Calculated properties

Formula  Space group  Case  Theory  Remark  Result
SiO2(101) (α-cristobalite, 4.9 single silanols/nm²)  -  band of the O-H stretch of hydrogen-bonded OH bonded to Si (one mode per cell) at the reacting site after the step O-H* + HfCp2Cl2 → O-Hf(C5H5)2Cl* + HCl, lateral cell size 1.6 nm²  DFT-PBEsol  such values missed their lab check in r2SCAN+rVV10; the product may have lower forms  harmonic vibrational frequency 3367 cm^-1
β-Si3N4(0001) with 6.0 NH2/nm² and 6.0 NH/nm²  -  band of the antisymmetric B-H stretch of BH2 bonded to B and N (2 modes per cell) at the reacting site after the step N-H* + B2H6 → N-B2H5* + H2, lateral cell size 1.5 nm²  rev-vdW-DF2  such values missed their lab check in r2SCAN+rVV10; the product may have lower forms  ω_harm (intensity-weighted mean) 2535 cm^-1
alpha-Al2O3  R-3c  La on Al's site next to interstitial O, charge 0, C1 symmetry, local vibrational mode: the highest of 2, mainly a stretch of O-O  PBEsol at r²SCAN's lattice  its lab check passed, but had no case like this  harmonic frequency 1047 cm^-1
Ru(0001), with a quarter layer of O in hcp hollows (2×2)  -  band of the skeletal bend at N bonded to two C and two Ru (mixed with the symmetric Ru-N stretch of N bonded to two C and two Ru; the higher in wavenumber of 2 such; one mode per cell) at the reacting site after the step Hf(NMe2)4 → Hf(NMe2)3* + NMe2*, 1.0 nm² cell  rev-vdW-DF2  such values missed their lab check in r2SCAN+rVV10; the product may have lower forms  harmonic vibrational frequency 542 cm^-1